Calculations on an O atom (bonded to 1 In and 2 Ga at 1.84 to 2.13 Å) in amorphous multicomponent oxide with In, Ga and Zn cations in a mole ratio of 4:2:3 (quenched sample no. 6, free of defects) with r2SCAN (remark: such values missed their lab check; a learned potential made the glass) yield a quadrupole coupling C_Q of ¹⁷O of 5.88 MHz and a field-gradient asymmetry η of 0.07.
With HSE06 on r2SCAN geometries, we obtain for an O atom (bonded to 2 In and 1 Zn; to 2 In and 2 Zn without the defect; 1.49 Å from the defect) at interstitial H (charge -1; as a hydroxyl; nearest metals Zn at 2.2 Å, Zn at 2.3 Å, Zn at 2.4 Å, Zn at 2.6 Å and In at 2.8 Å) in amorphous In-Zn oxide (In:Zn = 1:3) (remark: such values missed their lab check; a learned potential made the glass; it may ionize in a larger cell; metals trap two of the electrons, and in HSE06 such forms are almost never as stable as charge +1) a quadrupole coupling C_Q of ¹⁷O of 4.54 MHz.
With r2SCAN with semicore states, we obtain for an O atom (bonded to 3 In and 1 Ga at 2.02 to 2.27 Å) in amorphous multicomponent oxide with In, Ga and Zn cations in a mole ratio of 2:1:1 (quenched sample no. 2, free of defects) (remark: such values missed their lab check; a learned potential made the glass) a quadrupole coupling C_Q of ¹⁷O of -3.67 MHz.
With r2SCAN, we obtain for an O atom (bonded to 1 In and 2 Ga; 3.12 Å from the defect) at interstitial H (charge -1; as H on metal; nearest metals Ga at 1.5 Å, Zn at 2.5 Å, In at 2.6 Å, Zn at 2.9 Å and In at 3.3 Å) in amorphous InGaZnO4 (cooled at 270 K/ps) (remark: such values missed their lab check; a learned potential made the glass; usually not the lowest form at this charge) a quadrupole coupling C_Q of ¹⁷O of 5.44 MHz and a field-gradient asymmetry η of 0.83.
With LAK on r2SCAN geometries, we obtain for an O atom (bonded to 1 Ga and 3 Zn; 3.73 Å from the defect) at interstitial H (charge +1; as a hydroxyl; nearest metals In at 2.5 Å, Zn at 2.5 Å, Zn at 2.5 Å, Zn at 2.7 Å and In at 2.8 Å) in amorphous multicomponent oxide with In, Ga and Zn cations in a mole ratio of 1:1:4 (remark: such values missed their lab check; a learned potential made the glass; includes a lasting rearrangement of the glass) a quadrupole coupling C_Q of ¹⁷O of -2.42 MHz.
With LAK on r2SCAN geometries, we obtain for an O atom (bonded to 4 In at 2.14 to 2.28 Å) in amorphous multicomponent oxide with In, Ga and Zn cations in a mole ratio of 10:1:1 (quenched sample no. 4, free of defects) (remark: such values missed their lab check; a learned potential made the glass) a quadrupole coupling C_Q of ¹⁷O of -2.16 MHz.
Calculations on an O atom (bonded to 3 In and 1 Zn at 2.06 to 2.36 Å) in amorphous indium zinc oxide with an atomic In:Zn ratio of 1:1 (quenched sample no. 2, free of defects) with HSE06 on r2SCAN geometries (remark: such values missed their lab check; a learned potential made the glass) yield a quadrupole coupling C_Q of ¹⁷O of 1.90 MHz.
Calculations on an O atom (bonded to 1 In and 3 Zn at 1.89 to 2.30 Å) in amorphous multicomponent oxide with In, Ga and Zn cations in a mole ratio of 3:1:2 (quenched sample no. 2, free of defects) with HSE06 on r2SCAN geometries (remark: such values missed their lab check; a learned potential made the glass) yield a quadrupole coupling C_Q of ¹⁷O of 2.09 MHz.
With LAK on r2SCAN geometries, we obtain for an O atom (bonded to 3 In and 1 Zn; 2.90 Å from the defect) at an O vacancy (charge 0; the missing O was bonded to 1 In and 2 Zn; nearest metals In at 1.7 Å, Zn at 1.7 Å, Zn at 2.6 Å, In at 3.5 Å and In at 3.6 Å) in amorphous In-Zn oxide (In:Zn = 5:1) (remark: such values missed their lab check; a learned potential made the glass) a quadrupole coupling C_Q of ¹⁷O of -2.20 MHz.
Calculations on an O atom (bonded to 2 In, 1 Ga and 1 Zn at 1.94 to 2.22 Å) in amorphous multicomponent oxide with In, Ga and Zn cations in a mole ratio of 2:2:1 (quenched sample no. 8, free of defects) with HSE06 on r2SCAN geometries (remark: such values missed their lab check; a learned potential made the glass) yield a quadrupole coupling C_Q of ¹⁷O of 1.29 MHz.
Calculations on an O atom (bonded to 2 In and 2 Zn; 3.77 Å from the defect) at interstitial H (charge -1; as a hydroxyl; nearest metals Zn at 2.3 Å, Zn at 2.4 Å, In at 2.5 Å, Zn at 2.8 Å and Zn at 3.1 Å) in amorphous In-Ga-Zn oxide (In:Ga:Zn = 1:1:2) with r2SCAN (remark: such values missed their lab check; a learned potential made the glass; metals trap two of the electrons, and in HSE06 such forms are almost never as stable as charge +1) yield a quadrupole coupling C_Q of ¹⁷O of -1.83 MHz and a field-gradient asymmetry η of 0.67.
With HSE06 on r2SCAN geometries, we obtain for an O atom (bonded to 1 In, 1 Ga and 1 Zn; 3.23 Å from the defect) at interstitial H (charge -1; as H on metal; nearest metals Ga at 1.6 Å, Ga at 2.4 Å, Zn at 2.4 Å, Zn at 2.9 Å and In at 3.2 Å) in amorphous multicomponent oxide with In, Ga and Zn cations in a mole ratio of 5:1:6 (remark: such values missed their lab check; a learned potential made the glass; usually not the lowest form at this charge) a quadrupole coupling C_Q of ¹⁷O of 5.29 MHz.